DFT results

1. the gas-phase dissociative ionization e⁻ + GeHFCl2 → GeHCl2 + F⁺ + 2 e⁻: PBE0-D3(BJ)//ωB97X-D3(BJ) (remark: not checked against measurements) thermodynamic threshold (T = 0 K) 22.53 eV
2. interstitially incorporated V in amorphous Ru50Ta50, starting positions at the largest voids, after relaxation, mean over sites: r2SCAN (remark: this method missed its lab check; a learned potential made the glass; single hops understate the barrier to diffusion) E_m of the easiest single hop 1.35 eV
3. 4H-SiC in P63mc, Ba on Si's site, on the 2a site with 4 C neighbours at a mean 1.88 Å: r2SCAN with HSE06 band edges (remark: the host's gap may be too narrow) (-/2-) defect level above the top of the valence band 2.08 eV, (-/2-) defect level below the bottom of the conduction band 1.06 eV
4. amorphous mixed oxide of indium, gallium and zinc in the atomic proportions 1:3:6, Zn atom (bonded to 4 O; 3.10 Å from the defect) at interstitial H (charge -1; as a hydroxyl; nearest metals Zn at 2.5 Å, Zn at 2.6 Å, In at 2.7 Å, Ga at 3.0 Å and Zn at 3.0 Å): HSE06 on r2SCAN geometries (remark: such values missed their lab check; a learned potential made the glass; it may ionize in a larger cell; metals trap two of the electrons, and in HSE06 such forms are almost never as stable as charge +1; includes a lasting rearrangement of the glass) zinc-67 quadrupolar coupling C_Q -18.2 MHz
5. zinc blende GaAs in F-43m, #216, v_Ga, charge-state-specific ground-state geometry: DD-r2SCAN (-/2-) defect level above the top of the valence band 0.51 eV, rate of change with pressure of E_T − E_V for the (-1/-2) level -6 meV/GPa, rate of change with pressure of E_C − E_T for the (-1/-2) level 120 meV/GPa
6. O(2×1)/Mo(110) with threefold-hollow adsorption at θ_O = 0.5, surface Mo atom (bonded to O and 10 Mo, and to Cl of the adsorbate; 1.1 Å below the adsorbate-free surface's top heavy atom; one of 4 alike) beside reacted Si2Cl6 (split into Cl4Si2 (on O) and 2 × Cl (on Mo)), adsorption density 0.89 nm⁻²: r2SCAN on r2SCAN+rVV10 geometries (remark: other products may be lower) Q_Bader of Mo (ground state) 0.51 e, QTAIM charge of Mo in the presence of the core hole, including the hole's charge 0.06 e, difference between the highest and lowest initial-state Mo 3d5/2 shifts of like atoms 0.14 eV
7. wurtzite GaN containing 33.3 at.% gadolinium relative to total cations, (0001) thin film under +1% biaxial strain, one quasirandom Ga32Gd16N48 supercell: r2SCAN (remark: not checked against measurements) c-axis longitudinal acoustic velocity with piezoelectric stiffening 5.85 km s⁻¹
8. TiI4/Al(CH3)3 thermal ALD of Al3Ti (TiI4 dosed first) on Al-terminated Al3Ti(110), doses: 10 Pa for 2 s then 100 Pa for 10 s, with 5 s purges: a mean-field microkinetic model on optB88-vdW//rev-vdW-DF2 (worse than guessing on published processes) (remark: this model missed its lab check; saturation is unsure, as dense layers rebuild the surface; no growth of Al3Ti, with solid TiC favoured; that may be false, as this functional puts deposition too far uphill) net number of Al atoms deposited per unit area per cycle at 100 °C 0.00 atoms/nm², net number of Ti atoms deposited per unit area per cycle at 100 °C 0.00 atoms/nm²
9. arsenic dangling bond (backed by two gallium atoms and one indium atom) with added fluorine near the interface of In0.5Ga0.5As(110) with Al2O3, 1.0 Å into In0.5Ga0.5As from interface 2, bottom In0.5Ga0.5As (110) face / Al2O3: HSE06 (remark: one site in one model; the site was built around H, so may be tight; a lower structure may be missing; the passivant also bonds to other atoms; not checked against measurements) binding energy (positive if bound) relative to interstitial F 8.0 Å into the In0.5Ga0.5As (Fermi level at the VBM of In0.5Ga0.5As) 0.70 eV, binding energy (positive if bound) relative to interstitial F 8.0 Å into the In0.5Ga0.5As (Fermi level at mid-gap of In0.5Ga0.5As) 0.18 eV
10. osbornite (TiN), vacancy-assisted diffusion of substitutional Pd on Ti sites, path: the lowest for long-range travel: RPBE (remark: a rival form or path lies close; not checked against measurements) minimum eigenvalue of ΔP_ij = P_ij(saddle) − ⟨P_ij(ground state)⟩, averaged over orientations, P being the elastic dipole tensor (positive for expansion) -0.4 eV, middle eigenvalue of ΔP = P_saddle − ⟨P_ground state⟩, with ⟨ ⟩ the average over orientations (positive for lattice expansion) 8.6 eV, largest principal value of the saddle-point elastic dipole tensor relative to the orientationally averaged ground-state dipole tensor (positive for lattice expansion) 17.5 eV
11. hydroxylated wurtzite ZnO(0001), with 5.6 bridging OH per nm², after replacing 1.8 OH per nm² by F, reaction OH(surface) + 1/2 F2(g) → F(surface) + 1/2 O2(g) + 1/2 H2(g), 1.08 nm² cell: rev-vdW-DF2//r2SCAN+rVV10 (remark: not checked against measurements; the polar slab has an unscreened field) mean energy of reaction for building up this coverage from zero -0.74 eV
12. Ta in Im-3m, #229, under [100] uniaxial tensile stress: r2SCAN true axial stress σ_t under 15% tensile strain 13.5 GPa, true axial stress σ_t under 16.4% tensile strain 13.8 GPa, true axial stress σ_t under 17.5% tensile strain 13.6 GPa, true axial stress σ_t under 18.1% tensile strain 13.2 GPa, true axial stress σ_t under 18.8% tensile strain 12.8 GPa, true axial stress σ_t under 20% tensile strain 12.1 GPa